Task: estimate the rev-vdW-DF2 result for a MoSSe/MoSSe bilayer whose lower layer has its Se side up and upper layer its Se side down (S-Mo-Se then Se-Mo-S from the bottom), sliding from AbA BcB to AbA CaC (at -4% biaxial strain, sites lettered from the bottom, anions in capitals) (remark: not checked against measurements; sensitive to the choice of valence shells).
Answer: shear domain wall energy (Frenkel-Kontorova model) 0.943 eV/nm, tensile domain-wall energy per unit length in the FK model 1.498 eV/nm and width of a tensile domain wall in the Frenkel–Kontorova model 7.60 nm